CoNi2Sn4 in C2/m by PBEsol -> magnetization M 0.00 Bohr magnetons per atom
Ag2FeSiS4 in Pmn2_1 by r²SCAN -> magnetization M 0.00 Bohr magnetons per atom
Ho2Mg in Cmcm by r2SCAN+rVV10 (remark: 4f moments left out) -> magnetization M 0.00 Bohr magnetons per atom
GdTl3 in Pm-3m by r²SCAN -> magnetization M 0.00 Bohr magnetons per atom